Simulation summary

crystal	system	theory	remark	Ge 3d5/2 binding energy (referenced to the vacuum level of the adsorbate-free surface, calibrated to one measured line) [eV]	Ge 3d5/2 chemical shift referenced to the substrate's own Ge 3d5/2 line [eV]	initial-state contribution to the substrate-referenced germanium 3d5/2 binding-energy shift [eV]	final-state (screening) contribution to the Ge 3d5/2 binding energy shift from the substrate line [eV]
Ge(100)-(2×1), with one OH and one H on each dimer, and every OH on the same side of the row	surface Ge atom (bonded to O and 2 Ge, and to O of the adsorbate; 1.6 Å below the adsorbate-free surface's top heavy atom) beside reacted O2 (inserted into a surface Ge-Ge bond), coverage 0.78 per nm²	r²SCAN ΔSCF on r²SCAN+rVV10 geometries	a 3p hole stands in for the 3d one; other products may be lower	34.80	0.96	0.43	0.53